Computed values

r2SCAN run on LuGa3O6 (space group Cm) (remark: doubtful: it includes the strain energy of another functional's geometry) finished: energy of formation = -2.50 eV/atom
PBE run on LaRu2P2 (space group I4/mmm) (remark: doubtful: it includes the strain energy of another functional's geometry) finished: energy of formation = -1.00 eV/atom
optB88-vdW run on HfTiSi3Ge (space group Cm) (remark: doubtful: it includes the strain energy of another functional's geometry) finished: energy of formation = -0.40 eV/atom
LDA run on Sc6AlN7 (space group R-3m) finished: energy of formation = -2.27 eV/atom
PBE run on SnSi11 (space group P3m1) (remark: doubtful: it includes the strain energy of another functional's geometry) finished: energy of formation = 0.08 eV/atom
PBE run on Al4PNS3 (space group P-6m2) finished: energy of formation = -0.36 eV/atom
rev-vdW-DF2 run on PbZnS2 (space group P-6m2) finished: energy of formation = -0.51 eV/atom
PBE run on RuCo2Si6 (space group P-3m1) finished: energy of formation = -0.38 eV/atom
r2SCAN run on Fe2RhCo (space group Cmmm) (remark: doubtful: it includes the strain energy of another functional's geometry) finished: energy of formation = -0.20 eV/atom
r2SCAN run on Hf2Mo2N3 (space group R3m) (remark: doubtful: it includes the strain energy of another functional's geometry) finished: energy of formation = -0.64 eV/atom
PBE+U run on Eu4Zn3Si5 (space group P-6m2) finished: energy of formation = -0.43 eV/atom
rSCAN run on tungstic oxide (space group Pm-3m) (remark: doubtful: it includes the strain energy of another functional's geometry) finished: energy of formation = -2.29 eV/atom; vs expt.: formation enthalpy -843 kJ/mol (ReO3 type)
r2SCAN run on Nb4FeS8 (space group F-43m) (remark: doubtful: it includes the strain energy of another functional's geometry) finished: energy of formation = -1.12 eV/atom
PET-OMAD-S (machine-learned potential) run on Pt3Zn7 (space group Im-3m) finished: energy of formation = -0.25 eV/atom
WC run on IrPdGe (space group P4/nmm) finished: energy of formation = -0.25 eV/atom
vdW-DF-cx run on Y2AsPSe8 (space group I-4m2) finished: energy of formation = -0.70 eV/atom
BLYP+D3(BJ) run on Ga4Se3S (space group R3m) finished: energy of formation = -0.67 eV/atom
PBE run on niobia (space group Pmmn) finished: energy of formation = -2.63 eV/atom; vs expt.: Nb2O5 (α, P2/m): formation enthalpy -1899.5 kJ/mol, or -2.8125 eV/atom (298 K)
r²SCAN+D3(BJ) run on CdGa2Bi2 (space group Cmmm) finished: energy of formation = 0.22 eV/atom
r2SCAN run on Cr3C2 (space group Pnma) (remark: doubtful: it includes the strain energy of another functional's geometry) finished: energy of formation = -0.02 eV/atom; vs expt.: formation enthalpy -87.8 kJ/mol, or -0.182 eV/atom (orthorhombic, 298 K)
PBEsol run on Sn4C3Ge (space group P-4m2) finished: energy of formation = 0.73 eV/atom
PBEsol+D3(BJ) run on Cd5Hg3Te8 (space group Cm) (remark: doubtful: it includes the strain energy of another functional's geometry) finished: energy of formation = -0.13 eV/atom
SevenNet-0 (machine-learned potential) run on Sn3S2Se4 (space group P3m1) (remark: doubtful: it includes the strain energy of another functional's geometry) finished: energy of formation = -0.35 eV/atom
SCAN run on CsHfF3 (space group Pm-3m) (remark: doubtful: it includes the strain energy of another functional's geometry) finished: energy of formation = -2.56 eV/atom
PBE+U run on GdTlW2O8 (space group C2/c) finished: energy of formation = -2.51 eV/atom
PBEsol run on CoPdNi2Si8 (space group Cm) finished: energy of formation = -0.46 eV/atom
PBE run on HoMo2Fe10 (space group Immm) finished: energy of formation = -0.01 eV/atom
rSCAN run on YLuSi2O7 (space group C2) (remark: doubtful: it includes the strain energy of another functional's geometry) finished: energy of formation = -3.47 eV/atom
PBE+D3(BJ) run on TaReS4 (space group P-6m2) finished: energy of formation = -0.79 eV/atom
r2SCAN run on K2PbCuCl6 (space group Fm-3m) finished: energy of formation = -1.47 eV/atom
r²SCAN+D3(BJ) run on MgHfSi2O7 (space group C2) finished: energy of formation = -3.28 eV/atom
LDA run on AgCuBr2 (space group P3m1) finished: energy of formation = -0.42 eV/atom